DFT results

According to r²SCAN+rVV10, the band of the antisymmetric Si-C stretch of CH3 bonded to Si (mixed with the skeletal bend at Si bonded to two C, Cl and O; rock of CH3 bonded to Si; one mode per cell) at the reacting site after the step O-H* + SiMe3Cl → O-SiMe2Cl* + CH4 on hydroxylated (101) face of α-cristobalite SiO₂ with 4.9 OH nm⁻² present as single silanols (1.6 nm² surface cell) (remark: not checked against measurements; the product may have lower forms) has an infrared intensity (per cell, field normal to the surface) of 1.7 km/mol.
According to r²SCAN+rVV10, the band of the scissor of SiH2 bonded to C and Ge (one mode per cell) at the reacting site after the step SiH3CH3(g) → SiH2CH3* + H* (at the two atoms of one dimer (bare Ge and bare Ge)) on otherwise H-covered Si(001)-2×1 (2.4 nm² cell) (remark: not checked against measurements; this method's intensities are noisy on Si and Ge, and weak ones by twofold or more; the product may have lower forms) has an infrared intensity (per cell, field normal to the surface) of 3.9 km/mol.